compound & space group & system & functional & remark & result \\
\hline
a shorted capacitor of wurtzite Al0.67Sc0.33N (0001) between Si-ended NiSi2(111) electrodes & - & 8 cation planes thick, ordered alloy with zigzag chains of the rarer cation, fluorite-type NiSi2 strained to fit the film, abrupt single-domain model, polarized from bottom to top, with one N vacancy in the outermost layer at the top interface, one per 83 Å², neutral cell & PBEsol with a finer k-mesh on r2SCAN+rVV10 geometries & not checked against measurements; includes a slide or shear of the stack & uncorrected vacancy formation energy referenced to N$_2$ at 0 K 3.16 eV \\
4H-SiC & P63mc & C on Si's site next to interstitial C, 4H polytype, charge +1, spin 1/2, on the quasi-cubic site of Si, about Cs symmetry, nucleus: C with 3 C at 1.40 to 1.52 Å, part of the defect and with the most spin & HSE06 & - & isotropic HFCC for ¹³C 110 MHz; dipolar ¹³C hyperfine coupling constant T (A∥ = a$_{iso}$ + 2T) 64.0 MHz; net spin within the atom's Voronoi cell 0.594 electrons; PAW-sphere s spin population of the atom 0.027 electrons; net p-electron spin within the atom's projector augmented-wave sphere 0.347 electrons \\